DFT results

With r2SCAN+rVV10, we obtain for P4N4F8 [P21/c] an energy above hull of 0.0 meV/atom, a cohesive energy of 4.49 eV/atom and a density of 2.58 g/cm³. Experimentally, it has a density of 2.239 g/cm³ (cyclic tetramer).
Calculations on Au2Ga2Zn [P63/mmc, hexagonal] with r2SCAN yield a quadrupole coupling size (Ga) of 7.94 MHz and a highest NQR line (Ga) of 3.97 MHz.